## periclase (MgO), (v_Mg–N_O) defect complex, charge 0, spin 1/2, about Cs symmetry, nucleus: Mg with 5 O at 2.01 to 2.09 Å, 2.82 Å from the atom with the most spin
DD-PBE0 on HSE06 geometries results
remark: this charge is never the stable one
²⁵Mg quadrupolar coupling constant C_Q: 9.73 MHz
spin density integrated over the atom's Voronoi cell: 0.007 electrons